Simulation summary

When ordered Ba0.5Ca0.5ZrO3 (P4/mmm, No. 123) is calculated with DFT (LDA), the calculated smallest direct gap is 3.428 eV.
We ran DFT (r2SCAN) on Cd2HgMg2Te6Zn (C2, No. 5) (-0.5% biaxial strain in the (100) plane) and found that its cell volume per atom is 33.5 Å³/atom.
We ran SevenNet-0 (machine-learned potential) on As3Ga2In (Imm2, No. 44) (+4.5% uniaxial strain along [001], other dimensions held) and found that its E_strain is 11.76 meV per atom and its uniaxial tensile stress (negative in compression) is 3.222 GPa.
When cubic SrRuO3 (Pm-3m) is calculated with DFT (PBEsol), the density of electronic states g(E) within roughly 0.2 eV on either side of the Fermi level is 0.609 states/eV per atom, the spin polarization P close to the Fermi level is 9.12 % and the maximum spin magnetic moment on a single atom is 0.924 μ_B. In experiments on SrRuO3 (perovskite, Pnma), the ordered moment is 1.4 μB (for Ru, neutron diffraction).